Simulation summary

Calculations on TaHfSi2 (P2_1/m, #11) with PET-MAD-S 1.6 (machine-learned potential) yield a compression modulus of 172 GPa.